First-principles data

reaction Ir(O2CH)3(g) + e⁻ → Ir(O2CH)2⁻(g) + O2CH(g) by ωB97M-V//ωB97X-D3(BJ) (remark: not checked against measurements; a ground state's spin is unsure) => thermodynamic threshold (T = 0 K) 1.96 eV